amorphous Hf2Si2O5N2, reaction Si-O + HF → Si-F + H-O of one molecule with one Si-O bond, at one 1.6 Å bond picked for a low transition state, with the attacked Si bonded to 3 O and 1 N, and the leaving O to 1 Si and 1 Hf at an angle of 137° to the bond / r2SCAN+rVV10 (remark: this method missed its lab check on reaction energies; a learned potential made the glass; other bonds change too; the search is unsure in glasses with a metal; the attacked bond doesn't fully break) / reaction energy relative to the gas-phase molecule and the pristine glass (negative = exothermic) -0.89 eV
monoclinic β-Ga2O3 (C2/m) with 4.17% of the Ga atoms replaced by Nb (1.6×10²¹ cm⁻³), uncharged dopants in a regular array, each next to 6 oxygen atoms, r2SCAN lattice as before doping, mirror-only site symmetry, SOC ignored / HSE06 on r2SCAN geometries (remark: not checked against measurements; dopant states pin the Fermi level, so the carrier count is an estimate) / mean energy of the minority-spin Nb d level in the conduction band (above the valence band edge) 7.59 eV / bottom of the minority-spin Nb d level in the conduction band (above the valence band edge) 7.33 eV / top of the minority-spin Nb d level in the conduction band (above the valence band edge) 8.24 eV / occupancy f of the Nb-d level in the CB (minority spin) 0.0 % / share on Nb of the minority-spin Nb d level in the conduction band 52 %